Calculated properties

With DFT (LDA), we obtain for Nb substituting for Sb (6-fold site) in Sb4Te3 in R-3m (1 in 28) a largest spin moment on one atom of 1.070 μB.